Computed values

Compound & Case & Functional & Remark & Result \\
\hline
stack of HfO2/SiO2 on Si(001) (model 2) & interface 1, the upper (001) face of Si against SiO2 & TASK & one small model of the interface; the same calculation in HSE06 missed its lab check & valence band offset (VBM of Si less that of amorphous SiO2) 3.73 eV; conduction band offset (CBM of amorphous SiO2 less that of Si) 3.76 eV \\
amorphous La2O3 layer deposited on amorphous SiO2 & at interface 2 & HISS & one small model of the interface; the same calculation in HSE06 missed its lab check & valence band offset (VBM of amorphous La2O3 less that of amorphous SiO2) 2.46 eV; conduction band offset (CBM of amorphous SiO2 less that of amorphous La2O3) 0.73 eV \\
stack of SiO2 on Si(110) (model 2) & at interface 1 & TASK & one small model of the interface; the same calculation in HSE06 missed its lab check & valence band offset (VBM of Si less that of amorphous SiO2) 3.43 eV; conduction band offset (CBM of amorphous SiO2 less that of Si) 4.07 eV \\
a stack of Al2O3 on Al0.25Ga0.75N(0001) & interface 1, the Ga face, (0001), of Al0.25Ga0.75N against Al2O3 & DFT-r2SCAN & one small model of the interface; the same calculation in HSE06 missed its lab check & valence band offset (VBM of Al0.25Ga0.75N less that of amorphous Al2O3) -0.03 eV; conduction band offset (CBM of amorphous Al2O3 less that of Al0.25Ga0.75N) 1.51 eV \\
stack of amorphous SiO2 on β-Ga2O3(010) & at interface 2 & HISS & one small model of the interface; the same calculation in HSE06 missed its lab check & valence band offset (VBM of β-Ga2O3 less that of amorphous SiO2) -0.28 eV; conduction band offset (CBM of amorphous SiO2 less that of β-Ga2O3) 3.46 eV \\